Compound, Symmetry, Functional, Result, experiment
Sc2BaTe4, "Cmcm, orthorhombic", r2SCAN with spin–orbit coupling, valence spin splitting 0.00 meV; valence spin splitting coefficient α 0.00 eV Å; conduction spin splitting 0.00 meV; conduction spin splitting coefficient α 0.00 eV Å, -
IrY6Ge2, "P-62m, hexagonal", r2SCAN, magnetisation 0.079 T; spin polarisation at Fermi level 74 %, -
ReNa2F6, "P4_2/mnm, tetragonal", r2SCAN, mean Bader charge (Na) 0.91 e; mean Bader charge (Re) 2.54 e; mean Bader charge (F) -0.73 e, -
Zr2Ti3S2, C2/m, r2SCAN, mean Bader charge (Zr) 0.90 e; mean Bader charge (Ti) 0.60 e; mean Bader charge (S) -1.80 e, -
ZnCuIrMg, "Pmmm, orthorhombic", r2SCAN, colour CIELAB (L*) 77; colour CIELAB (a*) 3; colour CIELAB (b*) 2; colour CIELAB (C*) 3, -
nickel arsenate, "P-1, triclinic", r2SCAN+U, formation energy -1.35 eV/atom, Ni3(AsO4)2 (phase not stated): formation enthalpy = -1849.3 kJ/mol (298.15 K)
AgZr4Sc5, "P4/mmm, tetragonal", r2SCAN, formation energy -0.01 eV/atom, -
ordered SrIr2In0.5Ga1.5, "P-4m2, tetragonal", r2SCAN, "electrons per atom (filled shells, Ga 4s) 1.3; band centre from the Fermi level (filled shells, Ga 4s) -6.81 eV; electrons per atom (filled shells, Ga 4p) 2.2; band centre from the Fermi level (filled shells, Ga 4p) -3.12 eV", -